## BaSrO4 in Pmmn, 2 + 2 superlattice
r²SCAN results
harmonic mean of the directional hole effective masses: 1.103 m₀